C₄H₈CuN₂O₄ (P2₁/c), pressurized to 6 GPa by HSE06+D3 => largest single-site spin moment (m_max) 0.711 Bohr magnetons
NiBa₃O₄ (R3̄c), ε_biax = +0.5% in the (0001) plane by HLE16 => largest single-site spin moment (m_max) 1.239 Bohr magnetons
tetragonal La2CoO4 (I4/mmm) by MS1 (remark: doubtful: the run may have ended in a false, metastable or unconverged electronic or spin state) => largest single-site spin moment (m_max) 0.951 Bohr magnetons [lab value: La2CoO4 (Cmce): ordered moment 2.9 μB (for Co)]
MnY₂Mg₂S₆ (C2/m) by r2SCAN meta-GGA => largest single-site spin moment (m_max) 4.441 Bohr magnetons
NiB2SiO6 (R-3) by AM05 => largest single-site spin moment (m_max) 1.587 Bohr magnetons
Au₂V (Cmcm), ε_biax = +1.2% in the (010) plane by r2SCAN meta-GGA (remark: doubtful: the result may have an error that comes from the set-up or the analysis) => largest single-site spin moment (m_max) 2.314 Bohr magnetons
Cr₃Sn₂S₈ (C2/m) by HSE06 hybrid DFT => largest single-site spin moment (m_max) 2.991 Bohr magnetons
FeTeMoO₆ (P2₁2₁2) by r2SCAN meta-GGA (remark: not the ground state) => largest single-site spin moment (m_max) 3.543 Bohr magnetons
Sn₂CrO₆ (P4₂/mnm), uniaxial [110] strain of -1.6% by v2-sregTM => largest single-site spin moment (m_max) 1.945 Bohr magnetons, median of the energy distribution of optical transitions 4.904 eV
Mn₅Pb₃S₈ (P3m1) by HSE06 hybrid DFT (remark: not the ground state) => largest single-site spin moment (m_max) 4.539 Bohr magnetons
MnAlSn (P4/nmm), spins up-up-down-down by DFT (PBEsol) => largest single-site spin moment (m_max) 2.149 Bohr magnetons, energy relative to the ferromagnetically initialized state 58.95 meV per Mn atom, N(E) within ~0.4 eV of E_F 0.608 states/eV per atom
GaRh₂Mn (Fm3̄m), magnetic configuration: parallel by r2SCAN-L => largest single-site spin moment (m_max) 3.628 Bohr magnetons